Calculated properties

crystal  system  method  MLIP migration energy for vacancy-mediated Cl diffusion along the most favorable pathway [eV]
CLYC (CLYC)  ion: Cl, by: vacancy, directions: 1  a learned potential (on structures that it relaxed and DFT didn't)  0.81